| Formula | Symmetry | System | Theory | Result | expt. |
|---|---|---|---|---|---|
| D88 pentatitanium trisilicide | - | - | PBEsol | density 4.47 g/cm³; energy above competing phases -38 meV/atom; states at Fermi level 0.53 per eV per atom | density = 4.32 g/cm³ (hexagonal, theoretical density) |
| AgAu₂Sc₂InO₆ | C2/m, No. 12 | - | r2SCAN | density 7.85 g/cm³; cohesive energy 5.13 eV/atom | - |
| Ac₄Be₃O₉ | I2₁3, No. 199 | - | r2SCAN | density 7.82 g/cm³; energy above competing phases 134 meV/atom; cohesive energy 6.42 eV/atom | - |
| Ga₁₅Al₁₆Ge₂As₃₁ | R3m, No. 160 | spin polarization neglected | r²SCANh | density 4.49 g/cm³ | - |
| ThHfSi₂O₈ | I-4m2, No. 119 | - | r2SCAN | density 6.79 g/cm³; cohesive energy 7.17 eV/atom | - |
| PbVBO₅ | P3₁21, No. 152 | - | r²SCAN+rVV10 | density 5.62 g/cm³; energy above competing phases 45 meV/atom; cohesive energy 5.88 eV/atom | - |
| magnesium zirconium trioxide | R3c, No. 161 | - | r2SCAN | density 4.73 g/cm³; energy above competing phases 48 meV/atom; cohesive energy 6.57 eV/atom | - |
| cubic double perovskite NaBa₂OsO₆ | - | - | r2SCAN | density 6.84 g/cm³; energy above competing phases -81 meV/atom; cohesive energy 5.22 eV/atom | - |
| Cs8BaNi5Te10 | Cm | - | r²SCAN+rVV10 | density 5.36 g/cm³; energy above competing phases 81 meV/atom; cohesive energy 3.27 eV/atom | - |
| Mn₂Os₃Si | P-62m, No. 189 | - | r2SCAN | density 14.52 g/cm³; energy above competing phases 181 meV/atom; cohesive energy 5.94 eV/atom; states at Fermi level 0.67 per eV per atom | - |
| TaAg₂Al₅ | Pmma, No. 51 | - | r2SCAN | density 6.84 g/cm³; energy above competing phases 88 meV/atom; cohesive energy 4.07 eV/atom; states at Fermi level 0.43 per eV per atom | - |
| Ba8Zr3Ta4O24 | R-3m | - | r2SCAN | density 7.09 g/cm³; energy above competing phases 28 meV/atom; cohesive energy 6.82 eV/atom | - |
| ordered In₀.₅Ga₀.₅N | Pna2₁, No. 33 | - | r2SCAN | density 6.63 g/cm³; cohesive energy 4.06 eV/atom | - |
| LiSr₂BiTe | P6₃/mmc, No. 194 | - | r²SCAN+rVV10 | density 5.33 g/cm³; energy above competing phases 14 meV/atom; cohesive energy 3.52 eV/atom | - |
| SrCaTiGeO₆ | R3, No. 146 | - | r2SCAN | density 5.14 g/cm³; energy above competing phases 33 meV/atom; cohesive energy 5.91 eV/atom | - |
| ScAlW₃O₁₂ | P2₁3, No. 198 | - | r2SCAN | density 4.54 g/cm³; energy above competing phases 25 meV/atom; cohesive energy 6.54 eV/atom | - |
| Hf7TaC8 | Fm-3m | - | r2SCAN | density 12.90 g/cm³; energy above competing phases -1 meV/atom; cohesive energy 8.15 eV/atom; states at Fermi level 0.14 per eV per atom | - |
| YRh₃O₆ | P2₁2₁2₁, No. 19 | - | r2SCAN | density 7.32 g/cm³; energy above competing phases 2 meV/atom; cohesive energy 5.41 eV/atom | - |
| HfGaGe | Cmcm, No. 63 | - | PBEsol | density 10.21 g/cm³; energy above competing phases 64 meV/atom; states at Fermi level 0.38 per eV per atom | - |
| Ba₂PdGe | P2₁/m, No. 11 | - | PBEsol | density 6.13 g/cm³; states at Fermi level 0.22 per eV per atom | - |
| Sc₂Zr₃WN₆ | C2/m, No. 12 | - | r2SCAN | density 7.67 g/cm³; energy above competing phases 83 meV/atom; cohesive energy 6.88 eV/atom; states at Fermi level 0.26 per eV per atom | - |
| AgZn₁₉Ge₂₀N₄₀ | P1, No. 1 | - | r2SCAN | density 6.11 g/cm³; energy above competing phases 36 meV/atom; cohesive energy 4.04 eV/atom | - |
| CuGa2O3(OH) | P21/m | - | r²SCAN+D4 | density 5.73 g/cm³; energy above competing phases 18 meV/atom | - |
| titania | C2/m, No. 12 | - | r2SCAN | density 3.44 g/cm³; energy above competing phases 80 meV/atom; cohesive energy 6.70 eV/atom | TiO2 (phase not stated): cohesive energy = 6.59 eV per atom (atomization enthalpy at 298 K, from measured heats, thermochemical cycle); TiO2 (tetragonal): density = 4.23 g/cm³ (298 K) |